Task: estimate the r2SCAN+rVV10 result for monoclinic La2SnBi6 [C2/m].
Answer: spectral width of the indefinite-permittivity range 0.00 eV and average interband ε₂ between 800 and 2500 nm 50

Q: What does r²SCAN give for orthorhombic Y6Pd5Sn [Cmmm]?
A: The spectral width of the indefinite-permittivity range is 0.00 eV and the average interband ε₂ between 800 and 2500 nm is 31.

Task: estimate the r2SCAN+rVV10 result for monoclinic Au2Bi3 [P21/m].
Answer: spectral width of the indefinite-permittivity range 0.00 eV and average interband ε₂ between 800 and 2500 nm 62

Task: estimate the r2SCAN+rVV10 result for monoclinic AgCoTe4 [C2/m].
Answer: spectral width of the indefinite-permittivity range 0.00 eV and average interband ε₂ between 800 and 2500 nm 34

Q: What does r²SCAN give for La4Mg3Ir2 [P2/m]?
A: The spectral width of the indefinite-permittivity range is 0.00 eV and the average interband ε₂ between 800 and 2500 nm is 39.

Q: What does r²SCAN give for tetragonal MnRhAl2 [P4/mmm]?
A: The spectral width of the indefinite-permittivity range is 0.00 eV and the average interband ε₂ between 800 and 2500 nm is 21.

Q: What does r²SCAN give for monoclinic TiTa4W [C2/m]?
A: The spectral width of the indefinite-permittivity range is 0.00 eV and the average interband ε₂ between 800 and 2500 nm is 47.

Q: What does r²SCAN give for tetragonal YZrCu [P4/nmm]?
A: The spectral width of the indefinite-permittivity range is 0.00 eV and the average interband ε₂ between 800 and 2500 nm is 33.